DFT results

Formula & Symmetry & Theory & Computed band-gap energy [eV] \\
\hline
Ba$_{2}$PbTi$_{3}$O$_{9}$ & P$\bar{3}$m1 & HSE06 & 3.03 \\